First-principles data

| Crystal | Case | Theory | Remark | Result |
|---|---|---|---|---|
| amorphous SiO2 with 4.1 F per nm² | C atom (bonded to 3 H and C) of intact adsorbed BuPO3H2, coverage 0.69 per nm² | HSE06 ΔSCF on r2SCAN+rVV10 geometries | its lab check passed, but had no case like this; one small patch, and a learned potential made the glass; the surface is metastable, as it has a lower form | BE(C 1s) relative to E_vac of the surface prior to adsorption (single-line experimental calibration) 290.64 eV |
| NH₂/NH-terminated β-Si₃N₄(0001) with 6.0 NH₂ nm⁻² and 6.0 NH nm⁻² | C atom (in a molecule with no bond to the surface; bonded to 3 H and C; one of 3 alike) of intact adsorbed tBuCOOH, 0.67 nm⁻² coverage | r2SCAN ΔSCF on r2SCAN+rVV10 geometries | its lab check passed, but had no case like this | BE(C 1s) relative to E_vac of the surface prior to adsorption (single-line experimental calibration) 288.85 eV |
| bare monoclinic HfO2(-111) | C atom (in C4H9O; bonded to O and 3 C) of reacted tBuOH (split into C4H9O (on Hf) and H (on O)), coverage 0.76 per nm² | HSE06 ΔSCF on r2SCAN+rVV10 geometries | its lab check passed, but had no case like this; other products may be lower | BE(C 1s) relative to E_vac of the surface prior to adsorption (single-line experimental calibration) 291.54 eV |
| bare m-ZrO₂(-111) surface | C atom (in C3H9Si; bonded to 3 H and Si; one of 3 alike) of reacted SiMe3(OMe) (split into C3H9Si (on O) and CH3O (on Zr)), 0.75 nm⁻² coverage | PBEsol ΔSCF on r2SCAN+rVV10 geometries | its lab check passed, but had no case like this; other products may be lower | BE(C 1s) relative to E_vac of the surface prior to adsorption (single-line experimental calibration) 289.56 eV |
| hydroxylated w-ZnO(0001) with a bridging OH coverage of 5.6 nm⁻² | C atom (bonded to 3 H and Si; one of 3 alike) of intact adsorbed SiMe3(NMe2), 0.92 nm⁻² coverage | r2SCAN ΔSCF on r2SCAN+rVV10 geometries | its lab check passed, but had no case like this; the slab has an unscreened polarization field; the slab's own field lowers the top's lines by roughly 0.2 eV against the substrate's; a bond of the surface opens | BE(C 1s) relative to E_vac of the surface prior to adsorption (single-line experimental calibration) 288.40 eV |
| bare α-Al2O3(0001) | C atom (bonded to O and S, and to O of the surface) of intact adsorbed COS, coverage 0.73 per nm² | PBEsol ΔSCF on r2SCAN+rVV10 geometries | its lab check passed, but had no case like this; less sure, as electrons probably drifted into a level that the hole pulls down | BE(C 1s) relative to E_vac of the surface prior to adsorption (single-line experimental calibration) 294.33 eV |
| bare Cu(111) | C atom (bonded to 2 H, C and Si) of intact adsorbed (3-aminopropyl)triethoxysilane, coverage 0.67 per nm² | RPBE ΔSCF on r2SCAN+rVV10 geometries | its lab check passed, but had no case like this | C 1s core-level binding energy (CLBE, Fermi-level reference, aligned to one measured peak) 284.44 eV |
| clean anatase TiO₂(101) | C atom (bonded to 2 F and 2 C; one of 4 alike) of intact adsorbed octafluorocyclobutane, 0.86 nm⁻² coverage | PBEsol ΔSCF on r2SCAN+rVV10 geometries | its lab check passed, but had no case like this | BE(C 1s) relative to E_vac of the surface prior to adsorption (single-line experimental calibration) 296.19 eV |
| clean W(110) | C atom (in C5H4; bonded to H and 2 C, and to 2 W of the surface; one of 2 alike) of the adsorbed product of the step C5H5* → C5H4* + H* (earlier: Cp is adsorbed alone), 0.88 nm⁻² coverage | RPBE ΔSCF on r2SCAN+rVV10 geometries | its lab check passed, but had no case like this; the product may have lower forms | C 1s core-level binding energy (CLBE, Fermi-level reference, aligned to one measured peak) 284.82 eV |
| Si(100)-(2×1):F with F–Si–Si–F dimers | C atom (in C2H6N; bonded to 3 H and N; one of 2 alike) of reacted Ta(NMe2)5 (split into C8H24FN4Ta (with F from the slab, with no bond to the surface) and C2H6N (on Si)), 0.85 nm⁻² coverage | HSE06 ΔSCF on r2SCAN+rVV10 geometries | its lab check passed, but had no case like this; other products may be lower | BE(C 1s) relative to E_vac of the surface prior to adsorption (single-line experimental calibration) 291.21 eV |
| Ru(0001)-p(2×2)-O (θ = 1/4, hcp sites) | C atom (bonded to 3 H and C; 2.9 Å above the adsorbate-free surface's top heavy atom; one of 2 alike) of intact adsorbed SiH2(NEt2)2, 0.57 nm⁻² coverage | PBEsol ΔSCF on r2SCAN+rVV10 geometries | its lab check passed, but had no case like this; partly dissociated, with a bond stretched by over 18%; at best metastable, as a reacted form is lower; a bond of the surface opens | C 1s core-level binding energy (CLBE, Fermi-level reference, aligned to one measured peak) 285.02 eV |
| bare (010)-oriented β-Ga₂O₃ surface | C atom (in CH3; bonded to 3 H, and to Ga of the surface) of reacted GaMe3 (split into C2H6Ga (on O) and CH3 (on Ga)), 0.73 nm⁻² coverage | r2SCAN ΔSCF on r2SCAN+rVV10 geometries | its lab check passed, but had no case like this; the surface is metastable, as it has a lower form; other products may be lower | BE(C 1s) relative to E_vac of the surface prior to adsorption (single-line experimental calibration) 289.16 eV |